Sc6Ge2PTe3 (C2/m) / HSE06 / calculated band gap 0.00 eV
RuB2 (Pmmn), platinum on the ruthenium site, site fraction 1/8 / PBEsol / density of electronic states g(E) within roughly 0.4 eV on either side of the Fermi level 0.334 states/eV per atom
Al2CuPd (Fm-3m), gold on the palladium site, site fraction 1/8 / WC / density of electronic states g(E) within roughly 0.4 eV on either side of the Fermi level 0.207 states/eV per atom
ordered Cs0.5K0.5LiCdO2 (Cm) / PBEsol (remark: doubtful: two programs disagree under PBEsol) / m_h* (harmonic average over directions) 2.163 mₑ